Q: What does ωB97M-V//r2SCAN+rVV10 give for the reaction O-H* + B2H6 → O-B2H5* + H2 on a-HfO2 with a surface OH coverage of 6.7 per nm² (cell footprint 1.19 nm²) (remark: not checked against measurements; one patch of a glass that a learned potential made; other bonds change too)?
A: The final-state energy with products adsorbed, relative to reactants at infinite separation is -0.48 eV, the reaction energy from the separated reactants to the separated products is -0.39 eV and the gaseous product desorption energy is 0.09 eV.

Task: estimate the r2SCAN+rVV10 result for the reaction MoO2Cl2 → MoO2Cl* + Cl* at a full inhibitor layer of C6H6 (bound by C6H6 → C6H5* + ½ H2; 2.6 per nm²), less one molecule per cell, on clean (110) surface of molybdenum (cell footprint 1.54 nm²) (remark: not checked against measurements).
Answer: final-state energy with products adsorbed, relative to reactants at infinite separation -5.45 eV

Task: estimate the rev-vdW-DF2//r2SCAN+rVV10 result for the reaction HfCp(NMe2)3 → C11H22HfN3* + H* (by C-H scission; HfCp(NMe2)3 = (cyclopentadienyl)tris(dimethylamido)hafnium) at a full inhibitor layer of aniline (bound by aniline → C6H6N* + ½ H2; 2.0 per nm²), less one molecule per cell, on clean (110) surface of tungsten (cell footprint 1.48 nm²) (remark: not checked against measurements).
Answer: final-state energy with products adsorbed, relative to reactants at infinite separation -3.35 eV

Q: What does optB88-vdW//rev-vdW-DF2 give for the reaction Ru(CH3)Cp(CO)2* + H* → RuCp(CO)2* + CH4* on Ru(0001) (remark: this method puts whole depositions too far uphill)?
A: The Δ_rE for separately adsorbed species is -0.80 eV.